Within HSE06, monoclinic ordered Sn0.5Ge0.5Te0.125S0.125Se0.75 in Pm, No. 6 is found to have a theoretical bandgap of 0.41 eV. The (10-11) surface of V7Fe6 in R-3m (4.0 Å film) was studied in PBEsol (remark: doubtful), where its E_vac − EF equals 4.33 eV. Within PET-OMat-S (machine-learned potential), a (001)-oriented trirutile V2WO6 surface (8.6 Å thick film) is found to have a surface energy of 1.30 J/m². Within r2SCAN+D3(BJ), a neutral Zn antisite on the Sc site (4-fold site) in rhombohedral ZnSc2O4 in R3m, No. 160 (28-atom supercell, referenced to the pure elements) is found to have a formation energy E_f of 7.00 eV. a (010)-oriented monoclinic Bi2ZnF8 surface in C2/m, No. 12 (3.7 Å thick film) was studied in r²SCAN, where its electron affinity χ equals 3.30 eV. Within HSE06, a neutral In antisite on the Sc site in hexagonal AlInSc in P-6m2, No. 187 (36-atom supercell) is found to have a density of states N(E) averaged over approximately EF ± 0.4 eV of 0.364 states/eV per atom. Within PBEsol, a (001)-oriented film of NiY2Si2 (slab thickness of about 9 Å, indexed in the ordered cell, Y atoms nearest the surface replaced with Lu) is found to have an E_vac − EF of 3.42 eV. Within PET-OMat-S (machine-learned potential), monoclinic W4Nb in C2/m, No. 12 is found to have an incompressibility of 269 GPa. Within evGW@r2SCAN, Ge incorporated on the Bi sublattice (8-fold site) in tetragonal Bi3O4Br in P4/mmm, No. 123 (1 out of 12) (remark: doubtful) is found to have a theoretical largest energy gap near the Fermi level of 1.241 eV. Within r²SCAN, a neutral V vacancy in Hf3VCN3 in Amm2 (32-atom cell) is found to have an average outward movement of the atoms coordinating the defect site of 0.087 Å and a maximum atomic displacement in the host lattice of 0.114 Å. cubic Ni2ZrSc in Fm-3m, No. 225 was studied in PBEsol (remark: without LO-TO splitting), where its highest-frequency Γ mode without LO–TO splitting equals 241 1/cm. Within HSE06, Cu substituting for Au in ZrPd9Au2 in P4/mmm (1 in 4) is found to have a density of states N(E) averaged over approximately EF ± 0.4 eV of 0.531 states/eV per atom. Neutral interstitial Ar in orthorhombic Li3ClI2 in Imm2, No. 44 (30-atom supercell, referenced to the pure elements) was studied in r2SCAN+rVV10 (remark: doubtful: it includes the strain energy of another functional's geometry), where its formation energy E_f equals 0.85 eV. a (101)-oriented tetragonal CuPt3Co2 surface in P4/mmm, No. 123 (10.4 Å thick film) was studied in r²SCAN, where its magnetic moment per atom equals 0.85 μB/atom. cubic ZnCuScMg in F-43m, No. 216 was studied in HSE06 (remark: doubtful: it includes the strain energy of another functional's geometry), where its formation energy from the elements equals -0.26 eV atom⁻¹. Within r²SCAN, the (110) surface of TaRh5Ga4 in P4/mmm (6.2 Å film) is found to have an E_vac − EF of 4.65 eV.